r2SCAN predicts that Sc$_3$Ru$_4$Al (Pmmm) has a volume of 15.5 Å³ per atom.
r²SCAN+rVV10 predicts that RbPa$_3$S$_6$ (P2$_1$/m) has a volume of 25.8 Å³ per atom.
r2SCAN predicts that SrPd4Au8 (I4/mmm) has a volume of 18.4 Å³ per atom.
r2SCAN gives La$_2$Co$_5$Ni$_5$ (Pmmm) a volume of 14.4 Å³ per atom.
r2SCAN predicts that La4Ir3Ge (Pmm2) has a volume of 24.8 Å³ per atom.
r²SCAN+rVV10 gives NaAm$_3$I$_8$ (R$\bar{3}$m) a volume of 41.7 Å³ per atom.
r2SCAN predicts that La$_2$Pd$_3$P (Fmmm) has a volume of 22.0 Å³ per atom.
r²SCAN+rVV10 gives C22H32N6O6 (P-1) a volume of 8.2 Å³ per atom.
r²SCAN+U+rVV10 predicts that Li$_2$Co(CO$_3$)$_2$·4H$_2$O (C2/c) has a volume of 8.2 Å³ per atom.
r2SCAN gives Sc$_6$As$_2$P$_3$Te (C2/m) a volume of 20.4 Å³ per atom.
r2SCAN gives BaSrPdPt (Amm2) a volume of 28.3 Å³ per atom.
r²SCAN+rVV10 gives C$_{10}$H$_{12}$N$_2$O$_6$SZn (C2/c) a volume of 9.6 Å³ per atom.